DFT results

r2SCAN with HSE06 band edges predicts that Mg on the La site (MgLa) in orthorhombic La2SnS5 in Pbam (in the growth limit that most favours this defect) has an E_form at the VBM (q = +1) of 1.88 eV, an E_form at the VBM (q = 0) of 1.47 eV and an E_form at the VBM (q = -1) of 1.48 eV.

HSE06 gives the C-Mg pair (CSi–MgSi) in β-Si3N4 a total magnetization for charge state q = 0 of 0 Bohr magnetons, a total magnetization for charge state q = -1 of 1 Bohr magnetons and a total magnetization for charge state q = -2 of 0 Bohr magnetons.

r2SCAN+U predicts that the (001) surface of K2Ni(H2P2O7)2·2H2O in P-1 (ending in O over H, O and HO) has a γ_surf of 0.19 J/m².

HSE06 gives the O-O pair (ON–ON) in 2H-AlN a (2+/0) defect level above the top of the valence band of 4.26 eV, a (2+/0) defect level below the bottom of the conduction band of 1.34 eV, a (0/2-) defect level above the top of the valence band of 5.46 eV and a (0/2-) defect level below the bottom of the conduction band of 0.14 eV.

HSE06 gives the F-Ga pair (FO–GaMg) in rock salt MgO a metastable (2+/+) defect level above the top of the valence band of 4.84 eV, a metastable (2+/+) defect level below the bottom of the conduction band of 1.70 eV, a metastable (+/0) defect level above the top of the valence band of 4.54 eV and a metastable donor ionization energy (+/0) of 2.00 eV.

r²SCAN predicts that a neutral C vacancy in MgCN2 in R-3m (C-rich) has an unrelaxed defect formation energy of 8.97 eV and a Δμ_tot of 2 Bohr magnetons.

r²SCAN gives the (110) surface of Zn3WN4 in Pmn21 (ending in Zn over N and Zn) a γ_surf of 1.04 J/m².

HSE06 predicts that the Lu-Sn pair (LuHf–SnHf) in baddeleyite-type HfO2 has a metastable (-/2-) defect level above the top of the valence band of 5.01 eV, a metastable (-/2-) defect level below the bottom of the conduction band of 0.67 eV, a metastable (2-/3-) defect level above the top of the valence band of 4.48 eV and a metastable (2-/3-) defect level below the bottom of the conduction band of 1.21 eV.